| compound | space group | theory | result |
|---|---|---|---|
| CdAlGeAs3 | I-42d, tetragonal | r2SCAN+rVV10 | density 5.02 g/cm³; energy above competing phases 19 meV/atom; cohesive energy 3.32 eV/atom |
| CoNb2N3 | P-62m, hexagonal | r2SCAN | density 7.33 g/cm³; energy above competing phases 52 meV/atom; cohesive energy 6.22 eV/atom; states at Fermi level 0.24 per eV per atom |
| Ba3Zn3N4 | C2/m, monoclinic | r2SCAN | density 5.97 g/cm³; energy above competing phases 143 meV/atom; cohesive energy 3.37 eV/atom |
| GaRuO3 | P2/c | r2SCAN | density 7.22 g/cm³; energy above competing phases 86 meV/atom; cohesive energy 5.03 eV/atom |